Computed values

When Sb substituting for Ge in Ge3Si3N8 (P-6) (1 in 6) is calculated with HSE06 (remark: doubtful), the total spin magnetic moment of the cell is 0.000 μ_B and the largest local magnetic moment (spin contribution) is 0.000 μ_B.
We ran HSE06 on Al3GaAs4 (P-43m) (remark: doubtful: it includes the strain energy of another functional's geometry) and found that its alloy formation enthalpy from the F-43m parent compounds GaAs and AlAs is 1.954 meV atom⁻¹.
When Ti2V2CN(1 0 0) (C2/m) (3.4 Å slab) is calculated with MACE-MPA-0 (machine-learned potential), the E_surf is 2.40 J/m^2.
When MoW5(0 1 0) (Cmmm) (6.7 Å slab) is calculated with LDA, the workfunction is 4.83 eV.
We ran LAK on InAlPAs (Pm) and found that its computed largest energy gap near the Fermi level is 1.846 eV and its computed gap between the highest occupied and lowest unoccupied levels is 1.846 eV.
When PdNiGe2(1 0 0) (Pmn21) (14.3 Å slab) is calculated with PBE, the E_surf is 1.19 J/m^2.
When ZnSiN2(11-20) (R3m) (4.6 Å slab) is calculated with PBEsol+D3(BJ), the computed smallest direct gap is 1.414 eV.
We ran PBE+D3(BJ) on BiSb3Se2Te4 (Cm) and found that its lowest q = 0 optical phonon frequency ν_opt (minus sign if imaginary) is 41.73 1/cm.
We ran rev-vdW-DF2 on a 2D slab of CrSBr (Pmmn) (1 ML) and found that its total magnetic moment per atom is 1.00 Bohr magnetons per atom.
When TiFeB2(1 0 0) (Pmn21) (9.1 Å slab) is calculated with PBE (remark: not the ground state), the average nearest-neighbor distance ⟨dNN⟩ is 1.974 Å, the z_max − z_min of the slab's atomic positions is 7.643 Å and the minimum atomic pair distance r_min is 1.768 Å.
When the (11-20) surface of Ni2AuIn2 (P3m1) (4.3 Å film) is calculated with PBE, the density of states within about 0.2 eV of the Fermi energy is 0.658 states/eV per atom.
We ran HSE06 on TbVO4 (I41/amd) and found that its largest local magnetic moment (spin contribution) is 5.891 μ_B.